Simulation summary

compound	symmetry	functional	result
ClHf	#166	DFT-r2SCAN	−ε1/ε2 at 633 nm 0.00; R(633 nm) 30 %; daylight transmittance at a film thickness of 10 nm 52 %
WC-type TeZr	-	r²SCAN+rVV10	−ε1/ε2 at 633 nm 0.00; R(633 nm) 44 %; daylight transmittance at a film thickness of 10 nm 31 %; reflectivity difference ΔR between polarisations at λ = 633 nm 4 points; average interband ε2 from 800 to 2500 nm 21.1; spectrally averaged (700–1350 nm) volume-normalised absorption of a small nanosphere in water 4.3 μm² per μm³
AsSY	#62	r²SCAN+rVV10	−ε1/ε2 at 633 nm 0.09; R(633 nm) 50 %
GeTe7Y2	#35	r²SCAN+D4	−ε1/ε2 at 633 nm 0.00; R(633 nm) 52 %; solar-weighted absorptance of a planar surface 45 %; daylight transmittance at a film thickness of 10 nm 45 %
BaMgSn	P4/nmm	r²SCAN+rVV10	−ε1/ε2 at 633 nm 0.00; R(633 nm) 52 %; daylight transmittance at a film thickness of 10 nm 21 %; reflectivity difference ΔR between polarisations at λ = 633 nm 1 points
rock-salt SnTe	#225	r²SCAN+rVV10	−ε1/ε2 at 633 nm 0.76; R(633 nm) 80 %; daylight transmittance at a film thickness of 10 nm 12 %; reflectivity difference ΔR between polarisations at λ = 633 nm 0 points
K2BaHgBi2	Pmc21	r²SCAN+rVV10	−ε1/ε2 at 633 nm 0.00; R(633 nm) 42 %; daylight transmittance at a film thickness of 10 nm 38 %; reflectivity difference ΔR between polarisations at λ = 633 nm 15 points
PdSe2Tl2	#55	r²SCAN+rVV10	−ε1/ε2 at 633 nm 0.00; R(633 nm) 47 %; daylight transmittance at a film thickness of 10 nm 34 %; reflectivity difference ΔR between polarisations at λ = 633 nm 25 points
ReTcTi	#164	DFT-r2SCAN	−ε1/ε2 at 633 nm 0.05; R(633 nm) 63 %; reflectivity difference ΔR between polarisations at λ = 633 nm 6 points; average interband ε2 from 800 to 2500 nm 63.4; spectrally averaged (700–1350 nm) volume-normalised absorption of a small nanosphere in water 2.7 μm² per μm³; spectrally averaged (400–700 nm) volume-normalised absorption of a small nanosphere in water 8.9 μm² per μm³
Bi3Te2S	P-3m1	r²SCAN+rVV10	−ε1/ε2 at 633 nm 0.00; R(633 nm) 60 %
B2CrMo	#119	DFT-r2SCAN	−ε1/ε2 at 633 nm 0.17; R(633 nm) 60 %; Ep,mid/Ep,max of the three principal plasma energies 0.95
pilsenite (Bi4Te3)	-	r²SCAN+rVV10	−ε1/ε2 at 633 nm 0.00; R(633 nm) 69 %